Computed values

Formula  Case  Method  Remark  Infrared intensity per cell for polarization perpendicular to the surface [km/mol]
OH-terminated α-cristobalite SiO2(101) with 4.9 single Si-OH groups per nm²  band of the wag of SiH2 bonded to two O (mixed with the Si-O stretch of OH bonded to Si; one mode per cell) at the reacting site after the step O-SiH2I* + H2O → O-SiH2(OH)* + HI (earlier: SiH2I2 binds at O-H and loses I as HI), supercell cross-section 1.6 nm²  PBEsol  not checked against measurements; the product may have lower forms  6.2